First-principles data

Compound  Symmetry  Case  Theory  Electron affinity (EA) [eV]
TiP₂S₆(100) surface  No. 43  terminated by a half-occupied layer of S over S, P, a half-occupied layer of S and Ti, from the bulk band edges  HSE06  4.26
TeSe2  C2/m  (111) surface, ending in TeSe2 over TeSe2, from the bulk band edges  HSE06  4.03
Au₅Rb₇O₂(101) surface  No. 71  terminated by a half-occupied layer of Rb over Au, from the bulk band edges  HSE06  1.49
CdMg₂O₃(331̄) surface  No. 9  terminated by O over Mg₂CdO, from the bulk band edges  r2SCAN  3.74
ZnCu₂GeTeS₃(010) surface  No. 8  terminated by ZnGeTeS over Cu, from the bulk band edges  HSE06  4.58
Be2(BO3)F  R-3c  (0001) surface, ending in half a plane of F over Be, from the bulk band edges  HSE06  3.02
Sr3Al4O9  P-1  (001) surface, ending in Al over 3 O, from the bulk band edges  r2SCAN  1.49
Sn₂MgO₃(101) surface  No. 62  terminated by Sn over O, from the bulk band edges  HSE06  3.10
BaZnC₂O₆(0001) surface  No. 148  terminated by a half-occupied layer of Zn over CO₃, from the bulk band edges  HSE06  1.75
sodium bis(oxalato)borate (NaBC₄O₈)  No. 63  (100) surface plane, terminated by O over O and C, from the bulk band edges  HSE06  3.48
SnSr₂SbAs(101̄) surface  No. 11  terminated by Sn over Sb, from the bulk band edges  r2SCAN+rVV10  3.21
BeZnSi₂N₄(110) surface  No. 82  terminated by N over BeSi, from the bulk band edges  r2SCAN  3.06